{"formula": "a-HfO₂ with a surface OH coverage of 6.7 per nm²", "case": "reaction Hf(NEtMe)4 → HfC12H32N4(H)* (in which the surface's O-H bond parts, with what it took from the surface in brackets; Hf(NEtMe)4 = tetrakis(ethylmethylamido)hafnium) at a full inhibitor layer of aniline (bound by aniline + OH* → C6H6N* + H2O; 4.2 per nm²), less one molecule per cell,, slab cell with a surface area of 1.19 nm²", "xc": "r2SCAN+rVV10", "remark": "one patch of a glass that a learned potential made", "Bader partial charge on the reacting O atom in the transition-state structure [e]": -1.31, "Bader partial charge on the reacting H atom in the transition-state structure [e]": 0.58, "Bader partial charge on the reacting Hf atom in the transition-state structure [e]": 2.40, "Bader partial charge on the reacting N atom in the transition-state structure [e]": -1.22}
{"formula": "amorphous In-Ga-Zn-O (In:Ga:Zn = 1:1:4)", "case": "O atom (bonded to 1 Ga and 2 Zn; 3.23 Å from the defect) at an O vacancy holding one H (charge -1; as H on metal; the missing O was bonded to 1 In and 3 Zn; nearest metals Zn at 1.6 Å, Zn at 1.8 Å, In at 2.0 Å, Zn at 2.1 Å and Zn at 3.5 Å)", "xc": "HSE06 on r2SCAN geometries", "remark": "such values missed their lab check; a learned potential made the glass; it may ionize in a larger cell; metals trap two of the electrons, and in HSE06 such forms are almost never as stable as charge +1", "nuclear quadrupole coupling constant C_Q of ¹⁷O [MHz]": 5.36}
{"formula": "N–Re pair (neutral atoms, isolated)", "case": "lowest-energy state found, ratio of the interatomic potential to the unscreened nuclear repulsion", "xc": "scalar-relativistic r2SCAN", "remark": "not checked against measurements", "V(r)/[Z₁Z₂e²/(4πε₀r)] at a separation of 0.2 Å": 0.218, "V(r)/[Z₁Z₂e²/(4πε₀r)] at a separation of 0.25 Å": 0.167, "V(r)/[Z₁Z₂e²/(4πε₀r)] at a separation of 0.3 Å": 0.130, "V(r)/[Z₁Z₂e²/(4πε₀r)] at a separation of 0.35 Å": 0.102, "V(r)/[Z₁Z₂e²/(4πε₀r)] at a separation of 0.4 Å": 0.0803, "V(r)/[Z₁Z₂e²/(4πε₀r)] at a separation of 0.45 Å": 0.0640}
{"formula": "EtCpH adsorbed on Al/Ir-terminated IrAl(110)", "case": "EtCpH: 1-ethylcyclopentadiene", "xc": "optB88-vdW//rev-vdW-DF2", "remark": "the same calculation in rev-vdW-DF2 missed its lab check on binding energies", "adsorption free energy in the harmonic approximation at 200 °C and 10 Pa [eV]": -0.41, "adsorption free energy in the harmonic approximation at 300 °C and 10 Pa [eV]": -0.11, "adsorption free energy in the harmonic approximation at 400 °C and 10 Pa [eV]": 0.19}
{"formula": "Rh(acac)(CO)2 adsorbed on Rh(211)", "case": "acac: acetylacetonate", "xc": "detailed balance with unit sticking on optB88-vdW//rev-vdW-DF2", "remark": "the same calculation in rev-vdW-DF2 missed its lab check on binding energies; some starts fell apart, so it may be short-lived", "log₁₀ of the desorption rate coefficient in s⁻¹ at 200 °C": -25.2, "log₁₀ of the desorption rate coefficient in s⁻¹ at 300 °C": -17.6, "log₁₀ of the desorption rate coefficient in s⁻¹ at 400 °C": -12.3}
{"formula": "MoBr₂ → MoBr + Br (gas phase)", "xc": "PBE0-D3(BJ)//ωB97X-D3(BJ)", "remark": "not checked against measurements", "bond dissociation energy at 0 K [eV]": 3.29}
{"formula": "InGaZnO₄ in a low-density amorphous state at 5.24 g/cm³", "case": "In atom (bonded to 6 O at 2.11 to 2.44 Å), melt-quench model no. 4, without defects", "xc": "DFT (r2SCAN)", "remark": "such values missed their lab check, which had only other elements; a learned potential made the glass", "indium-115 quadrupolar coupling C_Q [MHz]": 212, "quadrupole asymmetry parameter η": 0.82}
{"formula": "an extra Ru atom in amorphous Pd80Si20", "case": "relaxed from the largest voids, mean over sites", "xc": "PBEsol on r2SCAN geometries", "remark": "the same calculation in r2SCAN missed its lab check; a learned potential made the glass; other atoms move most in some hops; the electronic state varies in some hops; single hops understate the barrier to diffusion", "lowest barrier for a single hop [eV]": 1.08}